| compound | space group | system | functional | remark | result | experiment |
|---|---|---|---|---|---|---|
| Al7P2As5 | Imm2 | Sb substituting for As (site 3 of 3), 1 in 10 | HSE06 | - | calculated widest gap near the Fermi level 1.781 eV; calculated gap between filled and empty levels 1.781 eV | - |
| ilmenite-type O₃TiZn | R3̄ | substitutional Se on the Zn site (SeZn), sublattice concentration 1/8 | DD-r²SCANH | doubtful | calculated widest gap near the Fermi level 2.833 eV | undoped O3TiZn (R-3): band gap = 3.06 eV |
| BaMg2S3 | Immm | neutral S-on-Mg antisite, 30-atom cell | B3LYP | - | calculated widest gap near the Fermi level 3.226 eV; calculated gap between filled and empty levels 3.226 eV | - |
| BaGeP2 | I-42d | neutral Ge vacancy, 32-atom cell | HSE06 | - | calculated widest gap near the Fermi level 0.481 eV; calculated gap between filled and empty levels 0.118 eV | - |
| Mg₂O₇SrTi₂ | Imm2 | neutral Sr interstitial (Srᵢ), periodic cell with 24 atoms | PBEsol | doubtful: the moment doesn't fit the electron count, so bands are partly filled on this k-mesh | calculated widest gap near the Fermi level 1.950 eV; calculated gap between filled and empty levels 0.000 eV | - |
| NOP | P3₂ | - | evGW0@r²SCAN | - | calculated widest gap near the Fermi level 8.290 eV; calculated gap between filled and empty levels 8.290 eV | - |
| CuS₇SnY₃ | P6₃ | substitutional Bi on the S site (BiS) (site 1 of 3), sublattice concentration 1/14 | HSE06 | - | calculated widest gap near the Fermi level 1.022 eV; calculated gap between filled and empty levels 0.000 eV; net spin moment of the cell 1 μB; largest spin moment on one atom 0.342 μB | - |
| Al₃GaIn₂P₆ | C2 | - | HSE06 | - | calculated widest gap near the Fermi level 2.250 eV; calculated gap between filled and empty levels 2.250 eV | - |
| BeMgP₄Si₂ | I4̄ | substitutional Sn on the Si site (SnSi) (site 2 of 2), sublattice concentration 1/10 | HSE06 | - | calculated widest gap near the Fermi level 1.961 eV; calculated gap between filled and empty levels 1.961 eV | - |
| BiO₄Te | P1 | - | r2SCAN | - | calculated widest gap near the Fermi level 3.063 eV; calculated gap between filled and empty levels 3.063 eV | - |
| orthorhombic CaO₃Ti | Pnma | substitutional Mg on the Ca site (MgCa), sublattice concentration 1/8 | r2SCAN | - | calculated widest gap near the Fermi level 2.893 eV; calculated gap between filled and empty levels 2.893 eV | undoped CaO3Ti (Pnma): band gap = 3.49 eV |
| Sc3NO3 | P21/m | Si substituting for N, 1 in 4 | rev-vdW-DF2 | - | calculated widest gap near the Fermi level 0.606 eV; calculated gap between filled and empty levels 0.000 eV | - |